Simulation summary

crystal	case	theory	nuclear quadrupole coupling constant of ¹⁷O [MHz]	Voronoi spin population of the atom [electrons]
monoclinic hafnia	nearest-neighbor Ca$_{\mathrm{Hf}}$–N$_{\mathrm{O}}$ pair, charge +1, spin 1, on the O site with 3 Hf at a mean 2.08 Å, about C1 symmetry, nucleus: O with 4 Hf at 2.13 to 2.28 Å, 2.54 Å from the atom with the most spin	r2SCAN on HSE06 geometries	-1.02	0.021